First-principles data

amorphous oxide with a metal composition of In:Ga:Zn = 1:4:1, Ga atom (bonded to 5 O; 2.53 Å from the defect) at interstitial H (charge +1; as a hydroxyl; nearest metals Ga at 2.5 Å, Ga at 2.5 Å, Ga at 2.8 Å, Ga at 2.8 Å and In at 3.0 Å)
functional: LAK on r2SCAN geometries
remark: such values missed their lab check; a learned potential made the glass
quadrupole interaction constant C_Q of the ⁷¹Ga nucleus: -24.1 MHz

amorphous Ga-Zn oxide (Ga:Zn = 1:2), Ga atom (bonded to 4 O at 1.83 to 1.89 Å) (the higher in coupling of 2 such), defect-free, quenched sample 5
functional: HSE06 on r2SCAN geometries
remark: such values missed their lab check; a learned potential made the glass
quadrupole interaction constant C_Q of the ⁷¹Ga nucleus: 14.8 MHz

amorphous In-Ga oxide (In:Ga = 1:5), Ga atom (bonded to 4 O; 3.65 Å from the defect) at an O vacancy holding one H (charge -1; as H on metal; the missing O was bonded to 1 In and 2 Ga; nearest metals Ga at 1.6 Å, Ga at 2.0 Å, In at 2.2 Å, Ga at 3.3 Å and Ga at 3.3 Å)
functional: LAK on r2SCAN geometries
remark: such values missed their lab check; a learned potential made the glass; metals trap two of the electrons, and in HSE06 such forms are almost never as stable as charge +1
quadrupole interaction constant C_Q of the ⁷¹Ga nucleus: 7.9 MHz

a-Ga-Zn-O (cation ratio Ga:Zn = 2:1), Ga atom (bonded to 4 O; 3.74 Å from the defect) at an O vacancy with one H 3.0 Å away (charge -1; as H on metal; the missing O was bonded to 2 Ga and 2 Zn; the metals nearest to the vacant site are Ga at 1.1 Å, Ga at 1.7 Å, Zn at 2.5 Å, Ga at 3.2 Å and Zn at 3.4 Å)
functional: LAK on r2SCAN geometries
remark: such values missed their lab check; a learned potential made the glass; metals trap two of the electrons; includes a lasting rearrangement of the glass
quadrupole interaction constant C_Q of the ⁷¹Ga nucleus: -18.7 MHz

a-InGaZnO₄ cooled at a rate of 270 × 10¹² K/s, Ga atom (with a share of the trapped electrons; neighbours O at 1.86, 1.86 and 1.87 Å; nearest metal Zn at 2.53 Å; 1.71 Å from the defect) at an O vacancy with one H 2.1 Å away (charge -1; as H on metal; the missing O was bonded to 1 Ga and 3 Zn; the metals nearest to the vacant site are Ga at 1.7 Å, Zn at 1.8 Å, Zn at 2.0 Å, Zn at 2.6 Å and Zn at 2.7 Å)
functional: LAK on r2SCAN geometries
remark: such values missed their lab check; a learned potential made the glass; it may ionize in a larger cell; metals trap two of the electrons, and in HSE06 such forms are almost never as stable as charge +1; includes a lasting rearrangement of the glass; the sign means little, as η is near 1
quadrupole interaction constant C_Q of the ⁷¹Ga nucleus: 6.0 MHz
quadrupolar asymmetry parameter η_Q: 0.83

a-Ga-Zn-O (cation ratio Ga:Zn = 5:1), Ga atom (bonded to 4 O; 3.82 Å from the defect) at an O vacancy (charge +2; the missing O was bonded to 2 Ga and 1 Zn; nearest metals Ga at 2.0 Å, Ga at 2.1 Å, Zn at 2.5 Å, Ga at 3.6 Å and Zn at 3.7 Å)
functional: r²SCAN
remark: such values missed their lab check; a learned potential made the glass
quadrupole interaction constant C_Q of the ⁷¹Ga nucleus: -28.5 MHz
quadrupolar asymmetry parameter η_Q: 0.44

amorphous form of Ga₂O₃, Ga atom (bonded to 4 O; 3.40 Å from the defect) at interstitial H (charge +1; as a hydroxyl; nearest metals Ga at 2.5 Å, Ga at 2.5 Å, Ga at 2.8 Å, Ga at 2.9 Å and Ga at 3.2 Å)
functional: LAK on r2SCAN geometries
remark: such values missed their lab check; a learned potential made the glass; includes a lasting rearrangement of the glass
quadrupole interaction constant C_Q of the ⁷¹Ga nucleus: -17.3 MHz

amorphous oxide with a metal composition of In:Ga:Zn = 2:1:1, Ga atom (bonded to 5 O; 3.05 Å from the defect) at two interstitial H from a split H2 (charge 0; as one H on metal and a hydroxyl; the metals nearest to either H are In at 1.7 Å, Zn at 2.5 Å, Ga at 2.6 Å, In at 2.6 Å and Ga at 3.0 Å)
functional: HSE06 on r2SCAN geometries
remark: such values missed their lab check; a learned potential made the glass; the structure isn't a minimum in HSE06
quadrupole interaction constant C_Q of the ⁷¹Ga nucleus: -17.0 MHz

a-Ga-Zn-O (cation ratio Ga:Zn = 1:1), Ga atom (bonded to 5 O; 3.71 Å from the defect) at an O vacancy (charge +2; the missing O was bonded to 2 Ga and 1 Zn; nearest metals Zn at 2.1 Å, Ga at 2.1 Å, Ga at 2.5 Å, Ga at 3.1 Å and Ga at 3.7 Å)
functional: HSE06 on r2SCAN geometries
remark: such values missed their lab check; a learned potential made the glass; includes a lasting rearrangement of the glass
quadrupole interaction constant C_Q of the ⁷¹Ga nucleus: -8.0 MHz

amorphous In-Ga oxide (In:Ga = 2:1), Ga atom (bonded to 6 O; 2.57 Å from the defect) at an O vacancy holding two H (charge +2; as one H on metal and a hydroxyl; the missing O was bonded to 2 In and 2 Ga; nearest metals Ga at 1.8 Å, Ga at 1.9 Å, In at 2.7 Å, In at 3.2 Å and Ga at 3.5 Å)
functional: LAK on r2SCAN geometries
remark: such values missed their lab check; a learned potential made the glass; includes a lasting rearrangement of the glass
quadrupole interaction constant C_Q of the ⁷¹Ga nucleus: 5.7 MHz

amorphous In-Ga-Zn oxide (In:Ga:Zn = 2:3:1), Ga atom (bonded to 4 O; 3.82 Å from the defect) at an O vacancy holding one H (charge +1; as H on metal; the missing O was bonded to 1 In and 2 Ga; nearest metals Ga at 1.8 Å, In at 1.9 Å, Ga at 2.8 Å, Ga at 3.3 Å and Ga at 3.4 Å)
functional: LAK on r2SCAN geometries
remark: such values missed their lab check; a learned potential made the glass
quadrupole interaction constant C_Q of the ⁷¹Ga nucleus: 27.0 MHz

amorphous oxide with a metal composition of In:Ga:Zn = 2:1:3, Ga atom (bonded to 4 O; 1.38 Å from the defect) at an O vacancy (charge +2; the missing O was bonded to 2 Ga and 1 Zn; nearest metals Ga at 1.4 Å, Zn at 2.2 Å, Ga at 2.5 Å, Zn at 2.7 Å and Zn at 2.8 Å)
functional: LAK on r2SCAN geometries
remark: such values missed their lab check; a learned potential made the glass; includes a lasting rearrangement of the glass
quadrupole interaction constant C_Q of the ⁷¹Ga nucleus: 9.9 MHz